DFT results

PtZr6N4 (Cmcm)
functional: r²SCAN
ħω_p: 3.25 eV
r.m.s. Fermi speed: 3.90 ×10⁵ m/s
resistivity–mean free path product (ρλ): 20.0 ×10⁻¹⁶ Ω m²
minimum plasma frequency: 2.49 eV
plasma frequency along the direction where it is highest: 4.05 eV
resistivity × MFP along the best axis: 13.1 ×10⁻¹⁶ Ω m²

Ta2Nb3W3 (Immm)
functional: r²SCAN
ħω_p: 6.68 eV
r.m.s. Fermi speed: 6.05 ×10⁵ m/s
resistivity–mean free path product (ρλ): 7.21 ×10⁻¹⁶ Ω m²
minimum plasma frequency: 5.97 eV
plasma frequency along the direction where it is highest: 7.55 eV
resistivity × MFP along the best axis: 5.66 ×10⁻¹⁶ Ω m²

Mo2Rh3Ir3 (Amm2)
functional: r²SCAN
ħω_p: 4.81 eV
r.m.s. Fermi speed: 4.36 ×10⁵ m/s
resistivity–mean free path product (ρλ): 10.1 ×10⁻¹⁶ Ω m²
minimum plasma frequency: 4.34 eV
plasma frequency along the direction where it is highest: 5.03 eV
resistivity × MFP along the best axis: 9.54 ×10⁻¹⁶ Ω m²

Ca4Zn3Ga (R-3m)
functional: r²SCAN
ħω_p: 5.61 eV
r.m.s. Fermi speed: 6.93 ×10⁵ m/s
resistivity–mean free path product (ρλ): 11.4 ×10⁻¹⁶ Ω m²
minimum plasma frequency: 5.60 eV
plasma frequency along the direction where it is highest: 5.61 eV
resistivity × MFP along the best axis: 11.4 ×10⁻¹⁶ Ω m²

YScZn2Sn2 (P63/mmc)
functional: r²SCAN
ħω_p: 2.30 eV
r.m.s. Fermi speed: 5.24 ×10⁵ m/s
resistivity–mean free path product (ρλ): 50.0 ×10⁻¹⁶ Ω m²
minimum plasma frequency: 1.71 eV
plasma frequency along the direction where it is highest: 2.54 eV
resistivity × MFP along the best axis: 41.3 ×10⁻¹⁶ Ω m²

Sr3Mg2In9 (Immm)
functional: r²SCAN
ħω_p: 4.00 eV
r.m.s. Fermi speed: 6.68 ×10⁵ m/s
resistivity–mean free path product (ρλ): 21.8 ×10⁻¹⁶ Ω m²
minimum plasma frequency: 3.71 eV
plasma frequency along the direction where it is highest: 4.53 eV
resistivity × MFP along the best axis: 18.8 ×10⁻¹⁶ Ω m²

ScNiRuAl (F-43m)
functional: r²SCAN
ħω_p: 2.60 eV
r.m.s. Fermi speed: 4.45 ×10⁵ m/s
resistivity–mean free path product (ρλ): 36.3 ×10⁻¹⁶ Ω m²

Ni2In2Ga (Immm)
functional: r²SCAN
ħω_p: 6.28 eV
r.m.s. Fermi speed: 7.78 ×10⁵ m/s
resistivity–mean free path product (ρλ): 10.8 ×10⁻¹⁶ Ω m²
minimum plasma frequency: 5.31 eV
plasma frequency along the direction where it is highest: 7.50 eV
resistivity × MFP along the best axis: 8.13 ×10⁻¹⁶ Ω m²

LaCu2Zn (Pnma)
functional: r²SCAN
ħω_p: 3.88 eV
r.m.s. Fermi speed: 4.74 ×10⁵ m/s
resistivity–mean free path product (ρλ): 16.5 ×10⁻¹⁶ Ω m²
minimum plasma frequency: 2.92 eV
plasma frequency along the direction where it is highest: 4.63 eV
resistivity × MFP along the best axis: 12.1 ×10⁻¹⁶ Ω m²

yttrium monosilicide (P21/m)
functional: r²SCAN
ħω_p: 3.29 eV
r.m.s. Fermi speed: 4.46 ×10⁵ m/s
resistivity–mean free path product (ρλ): 20.9 ×10⁻¹⁶ Ω m²
minimum plasma frequency: 1.18 eV
plasma frequency along the direction where it is highest: 5.07 eV
resistivity × MFP along the best axis: 9.08 ×10⁻¹⁶ Ω m²

La2RuAg (P4/mmm)
functional: r²SCAN
ħω_p: 4.16 eV
r.m.s. Fermi speed: 4.92 ×10⁵ m/s
resistivity–mean free path product (ρλ): 14.7 ×10⁻¹⁶ Ω m²
minimum plasma frequency: 3.48 eV
plasma frequency along the direction where it is highest: 4.46 eV
resistivity × MFP along the best axis: 12.9 ×10⁻¹⁶ Ω m²

Y3RhIn2Al3 (P-62m)
functional: r²SCAN
ħω_p: 3.08 eV
r.m.s. Fermi speed: 5.22 ×10⁵ m/s
resistivity–mean free path product (ρλ): 28.0 ×10⁻¹⁶ Ω m²
minimum plasma frequency: 2.91 eV
plasma frequency along the direction where it is highest: 3.16 eV
resistivity × MFP along the best axis: 27.7 ×10⁻¹⁶ Ω m²

YCoSn2 (P-1)
functional: r²SCAN
ħω_p: 1.82 eV
r.m.s. Fermi speed: 3.13 ×10⁵ m/s
resistivity–mean free path product (ρλ): 50.4 ×10⁻¹⁶ Ω m²
minimum plasma frequency: 1.29 eV
plasma frequency along the direction where it is highest: 2.20 eV
resistivity × MFP along the best axis: 36.1 ×10⁻¹⁶ Ω m²

MnCr3Te8 (R-3m)
functional: r2SCAN+rVV10
ħω_p: 3.26 eV
r.m.s. Fermi speed: 5.51 ×10⁵ m/s
resistivity–mean free path product (ρλ): 27.7 ×10⁻¹⁶ Ω m²
minimum plasma frequency: 2.43 eV
plasma frequency along the direction where it is highest: 3.60 eV
resistivity × MFP along the best axis: 22.5 ×10⁻¹⁶ Ω m²

γ-elemental gallium (Cmcm)
functional: r²SCAN
ħω_p: 5.77 eV
r.m.s. Fermi speed: 8.68 ×10⁵ m/s
resistivity–mean free path product (ρλ): 14.0 ×10⁻¹⁶ Ω m²
minimum plasma frequency: 4.38 eV
plasma frequency along the direction where it is highest: 7.58 eV
resistivity × MFP along the best axis: 9.16 ×10⁻¹⁶ Ω m²

La4C2Cl5 (Immm)
functional: r2SCAN+rVV10
ħω_p: 1.84 eV
r.m.s. Fermi speed: 4.00 ×10⁵ m/s
resistivity–mean free path product (ρλ): 64.5 ×10⁻¹⁶ Ω m²
minimum plasma frequency: 0.17 eV
plasma frequency along the direction where it is highest: 3.03 eV
resistivity × MFP along the best axis: 24.1 ×10⁻¹⁶ Ω m²